Calculated properties

Formula; System; Method; Remark; P-N bond length (min) [Å]; P-N bond length (max) [Å]; Interatomic distance of the P-O bond (adsorbate to substrate) [Å]; Height along the surface normal, measured from the adsorbate-free slab's topmost heavy atom [Å]
α-cristobalite SiO2(101) surface with 4.9 single silanol groups per nm²; "P atom (in C4H12N2P; bonded to 2 N, and to O of the surface) of the adsorbed product of the step O-H* + P(NMe2)3 → O-P(NMe2)2* + HNMe2, coverage 0.61 × 10¹⁴ cm⁻²"; r2SCAN+rVV10; the product may have lower forms; 1.67; 1.72; 1.63; 1.0